Simulation summary

wurtzite CdS (space group P6₃mc), Ti at the Cd position (Ti_{Cd}), Ti doping level: 12.5%
functional: CAM-B3LYP
theoretical HOMO-LUMO gap: 3.461 eV
total spin magnetic moment of the cell: 1.999 Bohr magnetons
maximum spin magnetic moment on a single atom: 1.618 Bohr magnetons

MoSeTe, Bi at the Te position (Bi_{Te}) in a sheet, 1 of 12 replaced
functional: HSEsol
electron affinity: 4.78 eV

Mg₂C₃ (space group Pnnm), Au at the Mg position (Au_{Mg}), 1 of 12 replaced
functional: PBEsol+D3(BJ)
remark: doubtful: it includes the strain energy of another functional's geometry
substitution energy E_sub: 3.53 eV

WPt₆Ni (space group P4/mmm), Au at the Pt position (Au_{Pt}) (next to 8 Pt and 4 W), 1 of 24 replaced
functional: DFT-r2SCAN
mean density of states in a window of roughly ±0.4 eV centred on E_F: 0.762 states/eV per atom
spin polarization around the Fermi energy: -27.82 %
total spin magnetic moment of the cell: 5.512 Bohr magnetons
maximum spin magnetic moment on a single atom: 1.009 Bohr magnetons

Ta₃Nb₄Rh, slab model of the (110) surface, thickness of about 9 Å, with substitution of the outermost Nb by V
functional: DFT-HSE06
theoretical VBM–CBM gap: 0.00 eV

NbMoW₄CN₅ (space group Pm)
functional: PET-MAD-S 1.6 (machine-learned potential)
V/N: 10.3 Å^3/atom

tetragonal Pt₂Si, Ag at the Pt position (Ag_{Pt}), 1 of 16 replaced
functional: DFT-PBEsol
mean density of states in a window of roughly ±0.4 eV centred on E_F: 0.273 states/eV per atom

TaRu, slab model of the (010) surface, thickness of about 10 Å, with substitution of the outermost Ru by Co
functional: mBEEF
total magnetic moment per atom: 0.36 μB per atom

(100) YPd₂Zn₄ surface (space group P4₂/mnm), slab thickness = 7.3 Å
functional: DFT (LDA)
theoretical VBM–CBM gap: 0.00 eV

(110) MgSc₃Ir₂ surface (space group P4/mmm), slab thickness = 8.8 Å
functional: mBEEF
electron work function: 3.77 eV

Pt₃NiO₈, neutral vacancy on the Pt sublattice (V_{Pt}) in a sheet, supercell of 36 atoms
functional: AM05
ionisation energy: 7.22 eV

(101) Ba₃Cu₂O₆ surface (space group I4/mmm), slab thickness = 7.7 Å
functional: optPBE-vdW
remark: doubtful: it includes the strain energy of another functional's geometry
specific surface energy: 0.73 J/m2

CaY₂Te₃, slab model of the (010) surface, thickness of about 9 Å, with substitution of the outermost Ca by Mg
functional: DFT-PBEsol
mean density of states in a window of roughly ±0.2 eV centred on E_F: 0.585 states/eV per atom

W3SeS (space group Cmcm)
functional: optB88-vdW
remark: doubtful: it includes the strain energy of another functional's geometry
ΔH_mix relative to W₃S₂ (I4/mmm) and W₃Se₂ (I4/mmm): 6.219 meV/atom

Mg₃V₂O₈ (space group Cmce), As at the O position (As_{O}) (site 1 of 3), 1 of 16 replaced
functional: PBE0
remark: doubtful
theoretical largest E_g near the Fermi energy: 1.691 eV
expt.: undoped Mg3V2O8 (Cmce): optical gap = 3.85 eV (fundamental absorption boundary, optical absorption)

(110) CsCl-type ScAu surface, slab thickness = 4.7 Å
functional: DFT-r2SCAN
average nearest-neighbor distance: 2.757 Å
vertical distance between the film's topmost and bottommost nuclei: 2.388 Å
shortest interatomic distance: 2.757 Å